DFT results

We ran PBEsol on Co4NiAl5 (P4/m) (remark: doubtful) and found that its formation energy from the elements is -0.63 eV atom⁻¹.
When Mo₃SnS₈ (P-6m2) is calculated with r2SCAN+rVV10, the formation energy from the elements is -0.78 eV atom⁻¹.
We ran PBE on ScGaAlInO6 (R3) and found that its formation energy from the elements is -2.39 eV atom⁻¹.
We ran LDA on 1T-PdSe₂ and found that its formation energy from the elements is -0.35 eV atom⁻¹.
We ran LDA on AlB₃N₃As (Pmm2) (remark: doubtful: it includes the strain energy of another functional's geometry) and found that its formation energy from the elements is -0.36 eV atom⁻¹.
When CrTi6C4Nb (P-6m2) is calculated with PET-OMat-S (machine-learned potential), the formation energy from the elements is -0.55 eV atom⁻¹.
We ran r2SCAN on BaS (P6₃/mmc) (starting prototype: NiAs) and found that its formation energy from the elements is -2.33 eV atom⁻¹. In experiments on BaS (Fm-3m), the formation enthalpy is -460 kJ/mol, or -2.384 eV/atom (298 K).
When InBAsSb (R3m) is calculated with PBE, the formation energy from the elements is 0.22 eV atom⁻¹.
We ran optB86b-vdW on Sn₆SSe₃Te₂ (C2/m) (remark: doubtful: it includes the strain energy of another functional's geometry) and found that its formation energy from the elements is -0.43 eV atom⁻¹.
When Sc4AlInN6 (Pm) is calculated with PW91 (remark: doubtful: it includes the strain energy of another functional's geometry), the formation energy from the elements is -1.39 eV atom⁻¹.
We ran PBEsol on Cu₃In (P-3m1) and found that its formation energy from the elements is 0.24 eV atom⁻¹.
When Ti2VWSi8 (C222) is calculated with PBEsol, the formation energy from the elements is -0.59 eV atom⁻¹.
When InBN₂ (P-6m2) is calculated with rev-vdW-DF2, the formation energy from the elements is 0.96 eV atom⁻¹.
When AuIn₂Sb₂ (Aea2) is calculated with MACE-MPA-0 (machine-learned potential), the formation energy from the elements is -0.06 eV atom⁻¹.
We ran PBEsol on RbCdI₃ (P6₃mc) and found that its formation energy from the elements is -1.09 eV atom⁻¹.
When Rb₅GdMo₄O₁₆ (P2/m) is calculated with PBE+U, the formation energy from the elements is -2.41 eV atom⁻¹.
When B2 TiZn is calculated with PBEsol, the formation energy from the elements is -0.21 eV atom⁻¹.
When Sr₂TiNbO₆ (P4/mmm) is calculated with WC (remark: doubtful: it includes the strain energy of another functional's geometry), the formation energy from the elements is -3.23 eV atom⁻¹.
When TlNiVO₄ (Pnma) is calculated with PBE+U, the formation energy from the elements is -1.55 eV atom⁻¹.
When BaSrHf2O6 (P4/mmm) is calculated with PBE, the formation energy from the elements is -3.32 eV atom⁻¹.
When PtNi₅ (Pmmm) is calculated with PBEsol (remark: doubtful: it includes the strain energy of another functional's geometry), the formation energy from the elements is 0.00 eV atom⁻¹.
When Ca₂MgH₄As₂O₁₀ (P-1) is calculated with MACE-MPA-0 (machine-learned potential), the formation energy from the elements is -2.02 eV atom⁻¹.
We ran PBEsol on Ga₂AsSb (P3m1) and found that its formation energy from the elements is -0.17 eV atom⁻¹.
When InGa₃Te₄ (P3m1) is calculated with PBE+D3(BJ), the formation energy from the elements is -0.29 eV atom⁻¹.